Crystal	Space group	System	Functional	Si-N bond length (most elongated bond of this type) under a shear strain of 17.5% [Å]	Si-N bond length (most elongated bond of this type) under a shear strain of 21% [Å]	Si-N bond length (most elongated bond of this type) under a shear strain of 23.1% [Å]	Si-N bond length (most elongated bond of this type) under a shear strain of 23.8% [Å]	Si-N bond length (most elongated bond of this type) under a shear strain of 24.5% [Å]	Si-N bond length (most elongated bond of this type) under a shear strain of 24.9% [Å]
silicon nitride	P63/m, No. 176	isostructural with β-Si3N4, shear plane (01-10), shear direction [0001], remaining stresses relaxed	r2SCAN	1.765	1.785	1.801	1.809	1.819	1.832